compound  symmetry  system  theory  result
KInCl3 (potassium indium chloride)  No. 146  +1% biaxial strain in the (0001) plane, other dimensions held  PET-OMAD-S (machine-learned potential)  energy relative to the unstrained structure 0.943 meV/atom; mean in-plane stress σ∥ (positive = tensile) 0.473 GPa
Sn2SiGe5  No. 8  +2% biaxial strain in the (001) plane  PET-MAD-S 1.6 (machine-learned potential)  energy relative to the unstrained structure 6.595 meV/atom; mean in-plane stress σ∥ (positive = tensile) 2.050 GPa
In5As4Sb  I-4m2  +0.8% uniaxial strain along [001]  WC  energy relative to the unstrained structure 0.270 meV/atom; uniaxial stress (tension positive) 0.363 GPa
intermetallic Cu3Sn  No. 194  -1% biaxial strain in the (0001) plane  PET-OMAD-S (machine-learned potential)  energy relative to the unstrained structure 1.221 meV/atom; mean in-plane stress σ∥ (positive = tensile) -1.413 GPa